r2SCAN meta-GGA run on Ta₃TiV₂C₆ in P3m1, no. 156 finished: lattice parameter along the a axis = 3.081 Å, length of lattice vector c = 14.96 Å